{"compound": "AgKCsSbCl6", "space_group": "F-43m", "method": "DFT-r2SCAN", "remark": "doubtful: the cell and its end members may not have kept one structure", "energy of mixing from Cs2AgSbCl6 and K2AgSbCl6 in the Fm-3m structure [meV/atom]": 0.828}